Within rVV10, Os2Si2Th (space group #139) is found to have a DOS near E_F (about ±0.4 eV) of 0.483 states/eV per atom.
A slab model of the (110) surface of Sn (roughly 12 Å in thickness, outermost Sn sites occupied by Si) was studied in PBEsol, where its mean nearest-neighbour (NN) spacing equals 2.816 Å, its thickness between the outermost atoms equals 9.716 Å and its separation between a replacement atom and the closest atom in the rest of the thin film equals 2.710 Å.
Within SevenNet-l3i5 (machine-learned potential), a neutral Ti antisite on the Ru site in B2 RuTi (space group #221) (Ru-rich limit, 32-atom supercell) is found to have an E_f of 3.08 eV.
Within PBEsol, BaGe3 (space group #194) is found to have a V/N of 25.0 A^3/atom.
A neutral Ba vacancy defect in matlockite-type BaClF (24-site supercell, all Δμ = 0 relative to the elemental phases) was studied in PBEsol, where its E_f equals 11.41 eV.
Within AM05, the (110) face of AsGa (10.0 Å thick) is found to have an E_vac − E_VBM of 4.80 eV. When it is measured, the ionisation energy is 5.5 eV (zinc blende, single crystal, (110) face, cleaved in UHV).
Ca substituting for Sc in GaN3ScY (space group #156) (site fraction 1/4) was studied in MACE-MPA-0 (machine-learned potential), where its energy of substitution equals 2.25 eV.
Within HSE06@PBE, a 2D sheet of MoS4W (space group #6) (number of layers: 1) is found to have an E_vac − E_VBM of 5.97 eV.
A 2D sheet of hexagonal GaTe (space group #194) (2 layers thick) was studied in rev-vdW-DF2, where its E_vac − E_VBM equals 5.11 eV. Measurements on GaTe (C2/m) find an ionisation energy of 4.95 eV.
Within HSE06@PBE, BiSbSeTe2 (space group R3m) is found to have a theoretical bandgap energy of 0.45 eV.
The (0001) surface of hexagonal Gd2O3 (space group P-3m1) (11.7 Å film) was studied in PBEsol, where its EA equals 2.85 eV. Experimentally, Gd2O3 (Ia-3) has an electron affinity of 2.5 eV.
Within rev-vdW-DF2, As substituting for Te (site 1 of 3) in Mo2SeTe3 (space group #156) (8.33% As doping, +1.5% biaxial strain in the (0001) plane) is found to have a unit cell dimension a of 3.528 Å, a c lattice constant of 13.33 Å, a mean dopant–neighbour distance over the 3 closest atoms of 2.540 Å and a ΔV_atom/V_atom of -2.627 %.